Compound & Symmetry & Theory & Frequency of the lowest Γ-point optical mode (negative values denote imaginary frequencies) [cm-1] \\
\hline
NbSi$_3$C$_4$ & R3m & DFT-PBEsol & 40.14 \\
In$_2$GaAsSb$_2$ & P3m1 & DFT-PBE & 32.08 \\